Computed values

When the reaction HfCp(NMe2)3 → C11H22HfN3* + H* (by C-H scission; HfCp(NMe2)3 = (cyclopentadienyl)tris(dimethylamido)hafnium) on H-covered Ru(0001) (1 ML, fcc sites) (1.01 nm² supercell) is calculated with rev-vdW-DF2//r2SCAN+rVV10 (remark: r2SCAN+rVV10 missed its lab check on barriers), the apparent activation energy relative to the separated reactants is 0.35 eV.
When the reaction Si-O + NH3 → Si-NH2 + H-O of one molecule with one Si-O bond in amorphous silicon oxycarbide with 9% C and no H (modelled as Si42C10O64) (at one 1.68 Å bond picked for a low transition state and for a low product, with the attacked Si bonded to 3 O and 1 C, and the leaving O to 2 Si at an angle of 125° to the bond) is calculated with r2SCAN on r2SCAN+rVV10 geometries (remark: barely checked against measurements; the glass is a bond-switching model; probably about 0.2 eV too low, to judge by coupled cluster on molecules), the barrier height ΔE‡ relative to the infinitely separated molecule and glass is -0.11 eV and the activation energy relative to the molecule's lowest-energy state next to the bond is 0.53 eV.
When the reaction AlMe3 → AlMe2* + Me* (AlMe3 = trimethylaluminium) at a full inhibitor layer of (dimethylamino)trimethylsilane (bound by SiMe3(NMe2) + H* → SiC3H9* + C2H7N; 2.7 per nm²), less one molecule per cell, on amorphous Al<sub>2</sub>O<sub>3</sub> surface with an OH density of 7.2 nm⁻² (1.11 nm² supercell) is calculated with HSE06-D3(BJ)//r2SCAN+rVV10 (remark: not checked against measurements; from a constrained structure, not a true saddle; one patch of a glass that a learned potential made; the slab has a lower form), the apparent activation energy relative to the separated reactants is 0.19 eV, the surface reaction barrier starting from the adsorbed state is 2.02 eV and the E<sub>TS</sub>(inhibited) − E<sub>TS</sub>(uninhibited), each at its best site is 1.51 eV.
When the reaction [C8H11O2Si]* + Mo(CO)6 → [C8H11O2Si]Mo(CO)5* + CO at a full inhibitor layer of trimethoxy(phenyl)silane (bound by SiPh(OMe)3 + H* → SiC8H11O2* + CH4O; 2.1 per nm²), less one molecule per cell, on amorphous SiO<sub>2</sub> surface with an OH density of 4.1 nm⁻² (1.45 nm² supercell) is calculated with HSE06-D3(BJ)//r2SCAN+rVV10 (remark: not checked against measurements; one patch of a glass that a learned potential made; the reference layer relaxed to a lower form; the slab has a lower form), the apparent activation energy relative to the separated reactants is 0.94 eV, the surface reaction barrier starting from the adsorbed state is 1.83 eV, the energy change of reaction from isolated reactants to adsorbed products is 0.37 eV and the ΔE<sub>r</sub> for non-interacting reactants going to non-interacting products is 0.58 eV.
We ran r2SCAN+rVV10 on the reaction RuCp2 → Ru(C5H5)* + C5H5* (dissociative adsorption) on bare TiN(100) (1.16 nm² cell) (remark: this method missed its lab check on barriers; a barrierless path may exist; a higher saddle may lie on the way; the saddle covers only a later part of the step) and found that its TS energy vs. separated reactants is 0.09 eV and its ΔE‡_rev is 0.34 eV.
We ran HSE06-D3(BJ)//r2SCAN+rVV10 on the reaction [C6H4S]H* + RuO4 → [C6H4S]ORuO2(OH)* at a full inhibitor layer of benzenethiol (bound by PhSH + NH2* → C6H5S* + NH3; 3.4 per nm²) on amorphous Si<sub>3</sub>N<sub>4</sub> with surface densities of 4.3 NH<sub>2</sub> and 4.3 NH per nm² (1.16 nm² supercell) (remark: not checked against measurements; its edge-sharing tetrahedra may be unusually reactive; one patch of a glass that a learned potential made; the slab has a lower form) and found that its apparent activation energy relative to the separated reactants is 0.37 eV, its surface reaction barrier starting from the adsorbed state is 0.73 eV and its energy change of reaction from isolated reactants to adsorbed products is -2.23 eV.
We ran optB88-vdW//r2SCAN+rVV10 on the reaction Ru(tmm)(CO)3 → Ru(tmm)(CO)2* + CO* (Ru(tmm)(CO)3 = tricarbonyl(trimethylenemethane)ruthenium) at a full inhibitor layer of butanal (bound by butanal → C4H7O* + ½ H2; 4.0 per nm²), less one molecule per cell, on clean W(110) (1.48 nm² supercell) (remark: not checked against measurements; the inhibitors move aside, over an unknown barrier; the top may be a constrained point on the way into the layer) and found that its apparent activation energy relative to the separated reactants is 0.55 eV and its E<sub>TS</sub>(inhibited) − E<sub>TS</sub>(uninhibited), each at its best site is 5.10 eV.
When the reaction [C6H13S]* + Ru(EtCp)2 → EtCp* + [C6H13S]Ru(EtCp) (Ru(EtCp)2 = bis(ethylcyclopentadienyl)ruthenium) at a full inhibitor layer of hexanethiol (bound by HexSH → C6H13S* + ½ H2; 6.1 per nm²) on clean Cu(111) (1.48 nm² supercell) is calculated with rev-vdW-DF2//r2SCAN+rVV10 (remark: not checked against measurements; a structure isn't fully relaxed; an inhibitor lifts off the surface, over an unknown barrier; from a constrained structure, not a true saddle; its electronic state is in doubt), the apparent activation energy relative to the separated reactants is 6.36 eV and the surface reaction barrier starting from the adsorbed state is 6.74 eV.